{"compound": "vanadium tin oxide VSnO4", "space_group": "I41md", "method": "r²SCAN", "remark": "doubtful: the cell and its end members may not have kept one structure", "alloy formation enthalpy from the P42/mnm parent compounds SnO2 and VO2 [meV per atom]": 49.14}